Calculated properties

Crystal, Case, Method, Remark, Result
amorphous SiO2 surface bearing 4.1 OH per square nanometre, "etch step (*O)SiF3 + HF(g) + NH3(g) → *OH + NH3(g) + SiF4(g) (HF breaking the last Si-O back bond, with NH3 as the proton's relay; once the site has reacted with 2 HF), one Si at the site coordinated before the step to F at 1.57, 1.57 and 1.57 Å and O at 1.59 Å, 1.45 nm² simulation cell", r2SCAN+rVV10, "this method missed its lab check on barriers; a higher saddle may lie on the way; a lower path may exist; a structure isn't fully relaxed; one patch of a glass that a learned potential made; one site of one small amorphous model; the saddle covers only a later part of the step; the saddle may be that of another motion; the surface is metastable, as it has a lower form", transition-state energy (relative to the separated reactants) -0.87 eV
As2Se3 with an amorphous structure, "reaction As-Se + HCl → As-Cl + H-Se of one molecule with one As-Se bond, attack on As bonded to 3 Se, cleaving one typical 2.41 Å bond to Se that bridges 2 As at 93°", PBE0-D3(BJ) on r2SCAN+rVV10 geometries, "barely checked against measurements; a learned potential made the glass; probably about 0.2 eV too low, to judge by coupled cluster on molecules; the highest of 2 saddles", transition-state energy (relative to the free gas and the empty glass) 0.96 eV